crystal	space group	system	functional	remark	result
Hf2Ti2VSe10	C2/m	sheet, 1 layer	r2SCAN+D3(BJ)	-	enthalpy of formation -1.19 eV/atom
Pd<sub>3</sub>Cu<sub>3</sub>Sn<sub>2</sub>	Pmm2, No. 25	neutral antisite Pd on the Cu sublattice (site 1 of 2), 32-atom cell, chemical potentials of the pure elements	HSE06	doubtful: it includes the strain energy of another functional's geometry	defect formation enthalpy ΔH<sub>f</sub> -0.79 eV
Pb<sub>8</sub>Te	I4/mmm, No. 139	-	PBEsol	without LO-TO splitting	highest phonon wavenumber at q = 0 (without LO–TO splitting) 75 1/cm
YB<sub>4</sub> (yttrium tetraboride)	P4/mbm, No. 127	-	LDA	-	DOS within ~0.4 eV of E<sub>F</sub> 0.118 states/eV per atom
Zr<sub>3</sub>TaSi<sub>2</sub>	Fmm2, No. 42	(110)-oriented surface, 6.8 Å thick film	HSE06	doubtful: it includes the strain energy of another functional's geometry	γ<sub>surf</sub> 2.44 J/m2
Sr2ZnPBi	P21/m	-	r2SCAN+SOC	-	directionally averaged hole effective mass (harmonic mean) 0.130 m_0
V<sub>2</sub>Al<sub>3</sub>	P4/m, No. 83	-	r2SCAN	-	enthalpy of formation -0.27 eV/atom
ZrTaC<sub>2</sub>	-	film, in (010) orientation,, with a thickness of about 9 Å	LDA	-	DOS within ~0.2 eV of E<sub>F</sub> 0.200 states/eV per atom
Cs<sub>2</sub>K<sub>2</sub>ZnSb<sub>2</sub>	R-3m, No. 166	neutral vacancy on the Zn sublattice, 28-atom cell, chemical potentials of the pure elements	r2SCAN+D4	-	defect formation enthalpy ΔH<sub>f</sub> 1.18 eV
SrMg<sub>4</sub>	I4/m, No. 87	(110)-oriented surface, 5.1 Å thick film	HSE06	-	work function φ 3.61 eV
ordered InP<sub>0.25</sub>Sb<sub>0.75</sub>	R3m, No. 160	(11-20)-oriented surface, 11.2 Å thick film	rev-vdW-DF2	-	EA 4.28 eV
2H-tantalum diselenide	P6<sub>3</sub>/mmc, No. 194	substitutional O on the Se site, sublattice concentration 1/16	LDA	doubtful: it includes the strain energy of another functional's geometry	energy of substitution -2.57 eV
TaIrSi	Pnma	(001) surface, 10.9 Å film	r2SCAN+D3(BJ)	-	calculated energy band gap 0.00 eV
Cu<sub>3</sub>NbS<sub>2</sub>Te<sub>2</sub>	Cmm2, No. 35	-	r2SCAN	-	lattice constant a 7.961 Å; unit-cell edge length b 8.290 Å; cell length c 5.693 Å
VPd<sub>2</sub>Zn	P4/mmm, No. 123	-	LDA	-	calculated energy band gap 0.00 eV
Pb<sub>3</sub>SeTe<sub>2</sub>	P-1, No. 2	neutral Te self-interstitial, 24-atom cell, chemical potentials of the pure elements	optB88-vdW	doubtful: it includes the strain energy of another functional's geometry	defect formation enthalpy ΔH<sub>f</sub> 2.68 eV
BaMgAu	P4/nmm, No. 129	(101)-oriented surface, 7.9 Å thick film	r2SCAN	-	γ<sub>surf</sub> 0.65 J/m2
FePt2Ni	P4/mmm	Ru substituting for Pt, 1 in 16	r2SCAN	-	DOS within ~0.4 eV of E<sub>F</sub> 0.605 states/eV per atom; degree of spin polarisation around E<sub>F</sub> -47.31 %; maximum site-projected spin moment 3.484 μB
LaFeSi<sub>2</sub>	Cmcm, No. 63	(001)-oriented surface, 4.0 Å thick film	MACE-MPA-0 (machine-learned potential)	-	γ<sub>surf</sub> 1.34 J/m2
Hf<sub>2</sub>PdCu<sub>2</sub>	P4/mbm, No. 127	-	PBEsol	-	DOS within ~0.4 eV of E<sub>F</sub> 0.772 states/eV per atom
ZrNb<sub>3</sub>N<sub>4</sub>	P-6m2, No. 187	(11-20)-oriented surface, 6.0 Å thick film	PBEsol	-	DOS within ~0.2 eV of E<sub>F</sub> 0.675 states/eV per atom
CrAlF<sub>6</sub>	R-3, No. 148	(11-20)-oriented surface, 12.4 Å thick film	HLE16	-	maximum site-projected spin moment 3.115 μB
NaReF<sub>6</sub>	Fm-3m, No. 225	-	PBEsol	without LO-TO splitting	highest phonon wavenumber at q = 0 (without LO–TO splitting) 691 1/cm
PdBr3	C2/m	-	optB88-vdW	-	DOS within ~0.2 eV of E<sub>F</sub> 1.171 states/eV per atom
LiZnCl<sub>3</sub>	-	neutral vacancy on the Cl sublattice (4-fold site) in a sheet, 40-atom simulation cell	PBEsol	doubtful	valence band maximum below the vacuum level 4.85 eV
δ-titanium hydride	-	-	PBEsol	doubtful: the average over energy may be far from the value at the Fermi level itself, and can even change the other way	DOS within ~0.2 eV of E<sub>F</sub> 0.564 states/eV per atom
KAg<sub>3</sub>ZrSe<sub>4</sub>	P-43m, No. 215	substitutional Cd on the Ag site, doped with 8.33% cadmium	HSE06	doubtful: the cells may be in different spin or electronic states, so their differences needn't come from the stated change	calculated widest gap in the density of states around E<sub>F</sub> 1.533 eV
IrPd<sub>3</sub>As<sub>8</sub>	R-3, No. 148	-	PET-MAD-S 1.6 (machine-learned potential)	-	cell volume per atom 18.2 Å3/atom
AsSCl	P3m1	-	rVV10	-	m<sub>e</sub>* 0.52 m_0
tetragonal PbTiO3	P4mm	As substituting for Ti, 1 in 8	r2SCAN	-	energy of substitution 7.42 eV
TiCuAl<sub>4</sub>	I4/mmm, No. 139	-	MACE-MPA-0 (machine-learned potential)	-	Hill shear modulus 43.88 GPa; Young's modulus E in the Hill approximation 113.4 GPa; stiffness matrix element C11 105.9 GPa; stiffness matrix element C12 84.25 GPa; stiffness matrix element C13 63.92 GPa; stiffness matrix element C33 199.6 GPa
AsS<sub>2</sub>	P2<sub>1</sub>, No. 4	-	LDA	doubtful: it includes the strain energy of another functional's geometry	enthalpy of formation -0.17 eV/atom